Formula  Symmetry  Case  Theory  Result
PdCdSb  F-43m  -  DFT-r2SCAN  relative energy of the ZrBeSi-type form 279 meV per atom
Ag2I3Br  P21/m  -  rev-vdW-DF2  density 5.69 g/cm³; energy above competing phases 13 meV/atom
inverse spinel nickel ferrite  Imma  -  spin-polarised G₀W₀@HSE06 (with PBEsol+U's spin-orbit coupling added)  splitting of the conduction edge between the spins by G0W0 from HSE06 with spin-orbit coupling 0.69 eV; band gap by G0W0 from HSE06 with spin-orbit coupling 3.33 eV; margin from the conduction edge up to the lowest empty d level by G0W0 from HSE06 with spin-orbit coupling 0.00 eV
Pd5P(001) slab  C2/m  -  DFT-r2SCAN  surface energy 1.43 J/m²
RbOH  Cmc21  -  AFQMC on cohesion (with the RPA's size correction)  cohesive energy by AFQMC 3.42 eV per atom; share of the cohesive energy that comes from correlation 40 %
Ca2As  I4/mmm  compare: mixture  BEEF-vdW  formation energy in BEEF-vdW -0.958 eV per atom; spread of the formation energy over BEEF-vdW's ensemble 0.175 eV per atom; spread of the energy above the mixture of its competing phases 20 meV per atom; share of the ensemble in which it lies below the mixture of its competing phases 3 %
LiH3As2O7  P-1  -  DFT-r2SCAN  density 2.88 g/cm³; energy above competing phases 44 meV/atom; cohesive energy 3.96 eV/atom
CaC2O2N2  R3c  -  diffusion Monte Carlo on cohesion (with LDA's fixed nodes, against r2SCAN)  correction by diffusion Monte Carlo to the cohesive energy -0.05 eV per atom
In2GeBi2  C2/m  -  r2SCAN+rVV10  bulk modulus 31 GPa
Bi2OSe2  P4/nmm  -  G0W0 with spin-orbit coupling  calculated band gap 0.66 eV
Ac2IrBr  R-3m  -  DFT-r2SCAN  energy of formation -1.38 eV per atom
tetragonal copper chromite  I41/amd  double counting: fixed, bands: pbesol, kelvin: 600  PBEsol+DMFT at 600 K with a fixed double counting, paramagnetic  paramagnet's largest lasting local moment along one axis by DMFT 2.89 μB; largest instantaneous local moment along one axis by DMFT 3.05 μB
MnFeAs  P-62m  -  r2SCAN+DMFT at 600 K with a fixed double counting, paramagnetic  paramagnet's gap by DMFT 0.0 eV; largest instantaneous local moment along one axis by DMFT 3.59 μB; paramagnet's largest lasting local moment along one axis by DMFT 3.39 μB
MgCu2-type SrAl2  Fd-3m  -  DFT-r2SCAN  net moment 0.00 μB per atom
Hf2TiN2(20-1) slab  C2/m  -  DFT-r2SCAN  work function 3.07 eV
MnNiSi  Pnma  -  DFT-r2SCAN  volume 12.0 Å³ per atom